DFT results

| compound | space group | theory | remark | result |
|---|---|---|---|---|
| Sr2NiCuSb2 | P-6m2 | r²SCAN | doubtful | density of electronic states g(E) within roughly 0.4 eV on either side of the Fermi level 0.423 states/eV per atom |
| TaV2N3 | R32 | GGA-PBEsol | - | density of electronic states g(E) within roughly 0.4 eV on either side of the Fermi level 0.191 states/eV per atom; G_VRH 254.0 GPa; E_VRH 615.2 GPa; frequency of the highest optical mode at Γ in the computed cell 679.8 cm^-1; E_mix (ref. TaN and VN, both P-6m2) 27.77 meV atom⁻¹; ν (Hill average) 0.211 |